Simulation summary

BeCH₄Cl₂ [Ama2]
functional: BSE on r²SCAN
X-ray linear dichroism (XLD) at the beryllium K edge: 18.000 Mb
BSE core-exciton binding energy of the first Be K-edge peak: 3.7 eV